Calculations on the (104) facet of YCu2Sn2 intermetallic [P4/nmm, #129] with DFT (r2SCAN) yield a surface energy of 0.94 J/m².